Calculated properties

Within rev-vdW-DF2, the reaction MoHCp(CO)2* → MoHCp(CO)* + CO* on Mo(110) (remark: this method puts whole depositions too far uphill) is found to have a reaction energy at infinite separation of the adsorbed species of 0.32 eV. Within RPBE//rev-vdW-DF2, metal–ligand bond scission in the adsorbed Ru(acac)3 precursor giving surface-bound Ru(acac)2 and acac species on Ru(10-11) (acac: acetylacetonate) (remark: this method puts whole depositions too far uphill; close to its periodic image, so may depend on the cell's size) is found to have a reaction energy at infinite separation of the adsorbed species of -0.41 eV. Within rev-vdW-DF2//r2SCAN+rVV10, the reaction O-Hf(NEt2)3* → O-Hf(NEt2)(NEtCHMe)* + HNEt2 (hydrogen transfer between ligands; following O-H* + Hf(NEt2)4 → O-Hf(NEt2)3* + HNEt2; the grafted Hf is bonded to one O and one OH of the surface) on hydroxylated α-cristobalite SiO2(101) with 4.9 single silanols per nm² (1.63 nm² cell) (remark: not checked against measurements; other bonds change too) is found to have a reaction energy to the separated products of 1.77 eV, a reaction energy with products still adsorbed of 0.75 eV and a desorption energy of the gaseous product of 1.02 eV.